DFT results

According to dielectric-dependent range-separated hybrid r2SCAN, W_Mo in free-standing monolayer 2H-MoS₂ under 4% biaxial tensile strain has a stable charge state at midgap Fermi level of 0.00 e and a unique stable charge state of 0.00 e.